First-principles data

| Compound | Case | Theory | Remark | Result |
|---|---|---|---|---|
| a free-standing (112) film of 6 cation layers cut from tetragonal (P42/nmc) HfO2 | indexed on a 3.6 × 3.6 × 5.2 Å cell, bare, held to its symmetry | HSE06 on r²SCAN+rVV10 geometries | not checked against measurements; keeps its phase only while its symmetry is held | E_surf (mean of both faces) 1.69 J m-2; ΔE_tot w.r.t. the bulk P21/c phase 792.8 meV per cation; absolute vacuum-level difference between the two surfaces 0.00 eV |
| a free-standing (110) film of 6 cation layers cut from tetragonal (P42/nmc) Hf0.5Zr0.5O2 | indexed on a 3.6 × 3.6 × 5.2 Å cell, Hf and Zr in alternate planes, with 3 H2O taken up on each face per 26 Å² cell | PBEsol on r²SCAN+rVV10 geometries | the same calculation in r2SCAN+rVV10 missed its lab check | E_surf (mean of both faces, relative to the crystal and free H2O at 0 K) -0.66 J m-2; mean H₂O uptake energy per molecule, relative to the adsorbate-free film (negative if downhill) -1.374 eV |
| slab model of the antipolar orthorhombic Pbca ZrO₂ (001) surface (free-standing, 6 cation layers) | indexed on a 10.1 × 5.3 × 5.1 Å cell, bare | r²SCAN on r²SCAN+rVV10 geometries | not checked against measurements | E_surf (mean of both faces) 1.78 J m-2; ΔE_tot w.r.t. the bulk P21/c phase 530.7 meV per cation; E(parent bulk) − E(monoclinic P21/c bulk) 39.8 meV per cation; absolute vacuum-level difference between the two surfaces 0.00 eV |